DFT results

r²SCAN gives Al7 Co2 Mn2 (C2/m) a field gradient Vzz (Mn) of -2.73 ×10²¹ V/m², a field gradient's asymmetry (Mn) of 0.05, a quadrupole coupling size (Mn) of 21.8 MHz, a highest NQR line (Mn) of 6.53 MHz, a field gradient Vzz (Co) of -2.81 ×10²¹ V/m² and a field gradient's asymmetry (Co) of 0.27.

r²SCAN+U predicts that K3Mn2O8 (R-3m) has an absorption of a small sphere in water (400 to 700 nm) of 7.3 μm²/μm³ and an absorption of a small sphere in water (700 to 1350 nm) of 0.02 μm²/μm³.

r²SCAN predicts that Pd5 Pt1 Sn2 (Pbam) has a colour CIELAB (L*) of 85, a colour CIELAB (a*) of -1, a colour CIELAB (b*) of 3 and a colour CIELAB (C*) of 3.

r²SCAN gives Al1 Hf1 Nb1 (Imma) a nearest neighbours (Nb–Nb) of 2.65 Å, a nearest neighbours (Al–Al) of 2.69 Å and a nearest neighbours (Hf–Al) of 3.12 Å.